Simulation summary

cluster of 2 molybdenum atoms on the (101) face of α-cristobalite SiO2 bearing 4.9 silicon-bound CH3 groups per square nanometer, most favorable stacked or standing-up configuration | r2SCAN+rVV10 | minimum Mo–Mo distance within the cluster: 2.01 Å | nearest-neighbor distance to a surface O atom: 2.58 Å | Q_Bader of the cluster: 0.11 e | net Hirshfeld spin moment of the cluster: 0.2 μ_B | metal–support adhesion energy of the whole cluster, with the free cluster held in its adsorbed shape (positive if bound): 0.49 eV
3C-SiC, carbon interstitial (C_i), 3C polytype, charge +1, spin 1/2, about D2 symmetry, nucleus: Si with 4 C at 1.88 to 1.90 Å, 3.49 Å from the atom with the most spin, mean of 4 alike | DD-PBE0 on HSE06 geometries | Voronoi spin population of the atom: 0.001 electrons
Sn-alloyed polar Pca2₁ HfO2 with Sn on 6.25% of cation sites, zero pressure, single Hf30Sn2O64 SQS realization, lowest switching path found with all atoms free to move independently, 32 f.u. | r2SCAN+rVV10 (remark: not checked against measurements) | ΔEsw (switching barrier): 60.8 meV per formula unit
clean (110) facet of W, bis(cyclopentadienyl)dimethylhafnium adsorbed on a full inhibitor layer of aniline (bound by aniline → C6H6N* + ½ H2; 2.0 per nm²), less one molecule per cell,, 1.48 nm² supercell, gas pressure 10 Pa | transition-state theory on optB88-vdW//r2SCAN+rVV10 (remark: not checked against measurements; with estimated vibrations) | log10 of the fractional coverage of physisorbed or chemisorbed intact molecules in equilibrium with the gas at 250 °C, not counting reactions: -1.0
a Si dangling bond (backed by two N and one O) with added Br near the interface of SiO2 on Si3N4, 0.7 Å into the amorphous Si3N4 from interface 2 | HISS (remark: one site in one model; its depth differs with its charge; the site was built around H, so may be tight; a lower structure may be missing; not checked against measurements) | binding energy of Br relative to a free Br atom (positive if bound), Fermi level at the VBM of amorphous Si3N4: 0.82 eV
an O vacancy with added H near the interface of amorphous Al2O3 on amorphous InGaZn4O7, 2.2 Å into the amorphous InGaZn4O7 from interface 1 | hybrid DFT (HSE06) (remark: one site in one model; shallow levels aren't counted; the passivant doesn't stay bonded at the defect; includes a wider rearrangement of the stack; its depth differs with its charge) | stable charge state at the VBM of amorphous InGaZn4O7: 3 e | charge state of lowest formation energy at the conduction band minimum of amorphous InGaZn4O7: 1 e
reactant complex of the gas-phase reaction HfCpCl3 + SiF(OSiH3)3 → HfCl3F + Si(OSiH3)3(cyclo[CHCHCHCHCH]), singlet; second reactant: a molecular model of a fluoride; surface modeled: silica | ωB97X-D3(BJ) | r(Hf–C) of the scissile bond: 2.47 Å | Mayer bond order of the Hf–C bond broken in the reaction: 1.87 | r(Si–F) of the scissile bond: 1.60 Å | Mayer bond order of the Si–F bond broken in the reaction: 1.10 | Hf-F internuclear distance for the bond formed in going from reactants to products: 3.43 Å | bond order (Mayer) of the Hf–F bond formed on going from reactants to products: 0.03
InGaZnO4 (P2/m), Tc on Ga's site, Ga and Zn ordered in rows, charge +2, spin 1, about Cs symmetry, nucleus: In with 6 O at 2.13 to 2.26 Å, 3.67 Å from the atom with the most spin, mean of 2 alike | PBEsol on HSE06 geometries (remark: the isotropic part lacks core polarization) | isotropic part of the ¹¹⁵In hyperfine interaction: 38.8 MHz | ¹¹⁵In dipolar hyperfine coupling T (A∥ = A_iso + 2T): 2.32 MHz